DFT results

Compound  Symmetry  System  Functional  Remark  Result
gaseous Ta(NtBu)Br2⁻  -  singlet, anion of: dibromo(tert-butylimido)tantalum  ωB97M-V//ωB97X-D3(BJ)  a ground state's spin is unsure; spin-contaminated  singlet–triplet electronic energy gap (E_T − E_S) 0.14 eV
diamond cubic silicon  -  interstitial vanadium, charge +1, spin 2, about D2d symmetry, nucleus: V with 10 Si at 2.47 to 2.75 Å, part of the defect and with the most spin  hybrid DFT (HSE06)  not checked against measurements; the ground state is unsure  ⁵¹V nuclear quadrupole coupling constant (NQCC) -5.16 MHz; EFG asymmetry parameter η 0.00
Al2O3 on Si(001) with an interfacial SiO2 layer  -  O atom (bonded to 2 Si at 1.61 to 1.67 Å with an angle of 139°; 1.6 Å from the defect's centre; at the Si/SiO2 interface at the channel's lower face) at a Si dangling bond (backed by two Si and one O) (charge +1; 0.9 Å into the Si from the Si/SiO2 interface at the channel's lower face) in a stack  hybrid DFT (HSE06)  one small model of the interface  O IAO charge (ground state) -0.85 e
clean (001)-oriented C54 TiSi2 surface  -  C atom (bonded to 3 H and N; one of 6 alike) of intact adsorbed HfCp(NMe2)3, θ = 0.64 nm⁻²  r²SCAN ΔSCF on r²SCAN+rVV10 geometries  its lab check passed, but had no case like this; the thin slab distorts; the surface is metastable, as it has a lower form; partly dissociated, with a bond stretched by over 18%; the hole is probably overscreened in this small cell; a charge-transfer final state, so the main line may lie higher  C 1s core-level binding energy relative to E_F (calibrated against one experimental peak) 286.02 eV
MgCu2-type LuAl2  -  -  LAK  not checked against measurements  ρ₀λ product (constant mean free path approximation) 14.0 ×10⁻¹⁶ Ω m²
α-Al2O3  R-3c  Ni on Al's site, charge -1, 2 unpaired electrons, no free-carrier scattering, averaged over directions  PBEsol (partly with r²SCAN force constants) + T-matrix and Boltzmann transport  the same calculation in r2SCAN missed its lab check on dopants that give free carriers; the defect's scattering is probably a little low; leaves out scattering by the defect's spin or reorientation  phononic thermal conductivity at 300 K with 1 × 10¹⁷ defects per cubic centimeter 36.5 W/m·K; 300 K lattice thermal conductivity at a defect density of 1E18 cm-3 36.4 W/m·K; κ_ph (T = 300 K, n_def = 1 × 10¹⁹ cm⁻³) 35.7 W/m·K; k_ph (300 K, defect conc. 1e20 cm⁻³) 31.2 W/m·K; lattice thermal conductivity at 300 K for a defect concentration of 1 × 10²¹ cm⁻³ 19.6 W/m·K
In⁻ + NCO channel in DEA to In(NCO) in the gas phase  -  -  CCSD(T)//ωB97X-D3(BJ)  not checked against measurements; an atom's spin-orbit lowering may be too small  0 K thermochemical limit for the reaction 3.89 eV
carbon segregated at the Ir(111)∥N-terminated wz-AlN(000-1) coincidence interface  -  area per solute 0.77 nm², supercell with 4:3 surface cells, rotation angle 30°, in-plane strains in AlN of 1% and 1%  RPBE  the same calculation in r2SCAN missed its lab check; an idealized interface, with no sites tried inside the AlN  solute-induced change in the work of separation per solute atom in the Rice-Wang model, solute on the Ir side after fracture (negative = embrittling) -1.78 eV
polar orthorhombic HfO2 (S.G. 29, Pca21), 1.56% O site vacancies, uncompensated  -  film orientation: (001), biaxial strain: 0%, cell: Hf32O63  DFT (LDA)  not checked against measurements  unit-cell parameter a 5.181 Å; b-axis length 4.976 Å; lattice constant c 4.987 Å
the Σ5 (210)[001] symmetric tilt grain boundary in fcc Rh  -  -  PBEsol + Landauer transport  the same calculation in r2SCAN missed its lab check  RA product 0.318 fΩ m²; mean electron reflection probability 42.7 %; Landauer conductance divided by cross-sectional area 1.343 ×10¹⁵ S/m²
the gas-phase ion-pair formation e⁻ + TiO(OH) → Ti(OH)⁺ + O⁻ + e⁻  -  -  PBE0-D3(BJ)//ωB97X-D3(BJ)  not checked against measurements; an electronic state is unsure  0 K thermochemical limit for the reaction 11.74 eV
wurtzite ZnO with Be on 8.33% of the cation sites  -  (0001) film at +1% biaxial strain, one quasi-random Zn44Be4O48 cell  DFT (r2SCAN)  the same calculation in r2SCAN+rVV10 missed its lab check  electronic dielectric constant in the basal plane 4.16; electronic contribution-only relative permittivity ε_∞,33, 3 ∥ c 4.20
gas-phase dissociation Me2S⁺ → CH3SCH2 + H⁺  -  parent molecule: dimethyl sulfide  ωB97M-V//ωB97X-D3(BJ)  not checked against measurements  dissociation energy at 0 K 8.83 eV
wz-Al0.67Sc0.33N with a cation-site B concentration of 12.5%  -  σ = 0, Al26Sc16B6N48 SQS (one configuration), homogeneous P reversal, wurtzite → h-BN-like → inverted wurtzite  DFT-PBEsol  not checked against measurements  polarization reversal barrier 159.1 meV per formula unit; ΔE between final and initial polarization states, E_final − E_initial, with dopants kept on their original sites 39.0 meV per formula unit
Zn and Nb co-doped wurtzite GaN (8.33% and 4.17% of cation sites, respectively)  -  zero stress, one Ga42Zn4Nb2N48 special quasirandom structure (SQS)  DFT (r2SCAN)  the same calculation in HSE06 missed its lab check  calculated bandgap energy (counting any defect levels) 2.1 eV
H2Se adsorbed on a free monolayer of MoS2  -  coverage 0.72 per nm², intact  HSE06-D3//r²SCAN+rVV10  not checked against measurements  adsorbate binding energy E_b (more negative = stronger binding) -0.31 eV
dissociation of adsorbed Hf(NH) into adsorbed HfN and H on Hf/N-terminated HfN(100)  -  -  r²SCAN+rVV10//rev-vdW-DF2  this method puts whole depositions too far uphill; the program warned about an electronic state  energy of reaction with all species adsorbed separately -0.17 eV
α-quartz silicon dioxide  -  interstitial Na (Na_i), lowest-energy structure taken separately for each charge  hybrid DFT (HSE06)  not checked against measurements  formation energy relative to the unstrained crystal at -1.5% hydrostatic volume strain, charge +1, Fermi energy at the valence band edge 43 meV; formation energy relative to the unstrained crystal at +1.5% hydrostatic volume strain, charge +1, Fermi energy at the valence band edge -33 meV; formation enthalpy change of the defect in charge state +1 with -2% equibiaxial strain in the (001) plane, Fermi energy at the valence-band edge 161 meV; formation enthalpy change of the defect in charge state +1 with +2% equibiaxial strain in the (001) plane, Fermi energy at the valence-band edge -103 meV; strain-induced shift in formation energy for the lowest-energy defect orientation, uniaxial stress along [100], -1% strain, q = +1, E_F = E_VBM 2 meV; strain-induced shift in formation energy for the lowest-energy defect orientation, uniaxial stress along [100], +1% strain, q = +1, E_F = E_VBM -34 meV
a-In-Ga-O (cation ratio In:Ga = 2:1)  -  O atom (bonded to 2 In and 1 Ga at 1.81 to 2.27 Å), pristine structure from quench run 2  LAK on r²SCAN geometries  such values missed their lab check; a learned potential made the glass  ¹⁷O quadrupolar coupling constant C_Q 2.22 MHz
the reaction Al(CH3)2I* → Al(CH3)2* + I* on Al-terminated Al3Ti(110)  -  -  harmonic transition-state theory on rev-vdW-DF2  this method missed its lab check on barriers; an adsorbate has partly split; no saddle, as the path falls straight to the products; further bonds break past the saddle  log10 of the forward rate constant in s⁻¹ at 200 °C 12.4; log10 of the forward rate constant in s⁻¹ at 300 °C 12.3; log10 of the forward rate constant in s⁻¹ at 400 °C 12.3
MoCl4* + Si* → MoCl3* + SiCl* on Si-terminated Mo3Si(110)  -  -  rev-vdW-DF2  this method puts whole depositions too far uphill  energy of reaction with all species adsorbed separately -0.32 eV
Ir(111) (clean surface)  -  C atom (bonded to 3 H and C) of intact adsorbed acetic acid, θ = 0.98 nm⁻²  RPBE ΔSCF on r²SCAN+rVV10 geometries  the hole is probably overscreened in this small cell; a charge-transfer final state, so the main line may lie higher  C 1s core-level binding energy relative to E_F (calibrated against one experimental peak) 285.76 eV
gaseous CoCp  -  name: (cyclopentadienyl)cobalt  PBE0-D3(BJ)//ωB97X-D3(BJ)  not checked against measurements  VEA 0.74 eV
perovskite modification of SrTiO3  -  (111)-oriented film under +2% biaxial strain, space group Cc  DFT-PBEsol  not checked against measurements; functionals give different space groups  ω_min of the optical phonons at Γ (20-atom cell, nonanalytic term excluded) 36 cm⁻¹; Gamma-point frequency of the top optical branch (20-atom cell, nonanalytic term omitted) 799 cm⁻¹
an isolated pair of neutral Sn and Ir atoms  -  lowest electronic state found, classical scattering by the repulsive part of the potential, by centre-of-mass energy  scalar-relativistic PBE0  not checked against measurements  cross section for momentum transfer at an energy of 100 eV 5.59 Å²; cross section for momentum transfer at an energy of 300 eV 3.70 Å²; cross section for momentum transfer at an energy of 1000 eV 2.13 Å²; cross section for momentum transfer at an energy of 3000 eV 1.21 Å²
amorphous TiO2 film surface with an areal OH density of 4.1/nm²  -  reaction O-H* + MoCl5 → O-MoCl4* + HCl at a full inhibitor layer of ethanol (bound by EtOH + OH* → C2H5O* + H2O; 4.1 per nm²), less one molecule per cell,, supercell area 1.46 nm², p_gas = 10 Pa  transition-state theory on rev-vdW-DF2//r²SCAN+rVV10  not checked against measurements; from a constrained structure, not a true saddle; one patch of a glass that a learned potential made; other bonds change too; the products lie above the transition state; with estimated vibrations  log10 of the net rate per site in s⁻¹ at 250 °C, ignoring competing reactions 0.0; log10 of the net rate per site in s⁻¹ at 400 °C, ignoring competing reactions -0.4; log10 of the net rate per site in s⁻¹ at 550 °C, ignoring competing reactions -0.5
H2* + O* → OH* + H* on Ru(0001) predosed to 11.8 O per nm²  -  1.02 nm² of surface per periodic cell  harmonic transition-state theory on optB88-vdW//rev-vdW-DF2  the same calculation in rev-vdW-DF2 missed its lab check on clean surfaces' barriers; a stray imaginary mode, so a lower structure may lie near  log10(k_f/s⁻¹) at 200 °C, per site at unit coverages -0.4; log10(k_f/s⁻¹) at 300 °C, per site at unit coverages 1.3; log10(k_f/s⁻¹) at 400 °C, per site at unit coverages 2.4
CH3C(C)O on Al-terminated RuAl(100)  -  -  r²SCAN+rVV10//rev-vdW-DF2  the same calculation in rev-vdW-DF2 missed its lab check  E_form (ref. CH4(g), H2O(g), H2(g)) 2.82 eV
subsurface interstitial C under the Ru/Si-terminated CsCl-type RuSi(110) surface  -  1.4 C/nm², most stable site at depth ≤ 2.15 Å  rev-vdW-DF2  -  vertical position of C above the clean surface's outermost atoms -1.08 Å; nearest C–Si separation 1.83 Å; nearest C–Ru separation 2.11 Å; Bader charge of the carbon atom -1.74 e
gaseous WH4  -  name: tungsten tetrahydride  binary-encounter-Bethe (BEB) theory on Hartree-Fock orbitals with an ωB97M-V threshold  not checked against measurements; Hartree-Fock's electronic state may differ from DFT's  total ionisation cross section σ_ion for 70 eV electrons 7.34 Å²; total ionisation cross section σ_ion for 100 eV electrons 6.94 Å²; total ionisation cross section σ_ion for 200 eV electrons 5.33 Å²; total ionisation cross section σ_ion for 500 eV electrons 3.06 Å²; total ionisation cross section σ_ion for 1000 eV electrons 1.84 Å²
Al(CH3)Cl adsorbed on Al/Ni-terminated NiAl(110)  -  -  rev-vdW-DF2  -  net QTAIM charge on the adsorbate 0.32 e; adsorption-induced work function shift Δφ for a surface area of 0.94 nm² per adsorbate -0.05 eV; ω_max of the adsorbate (harmonic) 3011 cm⁻¹
amorphous InGaZnO4 of low density (5.24 g/cm³)  -  In atom (neighbours O at 2.11, 2.15, 2.33 and 2.34 Å; nearest metal Ga at 2.95 Å; 1.94 Å from the defect) with the most spin in its sphere at an O vacancy (charge +1; the missing O was bonded to 1 In, 1 Ga and 2 Zn; nearest metals In at 1.9 Å, Zn at 2.3 Å, Zn at 2.4 Å, Ga at 2.7 Å and Zn at 3.6 Å)  HSE06 on r²SCAN geometries  not checked against measurements; a learned potential made the glass; this method's Ga and In couplings were 30 to 70% too small in two measured radicals; the isotropic part lacks core polarization; this form is never the stable one in HSE06  ¹¹⁵In Fermi contact hyperfine coupling 5935 MHz; ¹¹⁵In hyperfine interaction along the principal axis of weakest coupling 5847 MHz; intermediate-magnitude principal value of the ¹¹⁵In hyperfine tensor 5854 MHz; principal ¹¹⁵In hyperfine coupling constant of greatest magnitude 6104 MHz